Computed values

crystal & symmetry & system & method & remark & result \\
\hline
Sn3SiS8 & C2/m & sheet, 2 layers & HSE06@PBE & - & theoretical electronic band gap 2.0 eV \\
SbAs (antimony arsenide) & - & (11-20)-cut slab, t ≈ 10 Å, outermost Sb atoms replaced with P & HSE06 hybrid DFT & doubtful: the step to a band edge, which was taken from another method's bands, may not hold here & work function 5.0 eV \\
IrCoCl6 & - & isolated sheet & DFT (PBE) & - & unit-cell edge length a 5.963 Å; vertical distance between the top and bottom atoms 2.561 Å \\
ordered Mg0.5Zn0.5Te & R3m, no. 160 & neutral zinc vacancy (site 1 of 2), calculated in a cell of 32 atoms & r2SCAN meta-GGA & - & average outward relaxation of the first-neighbor shell around the defect -0.023 Å; largest displacement of a host atom 0.130 Å \\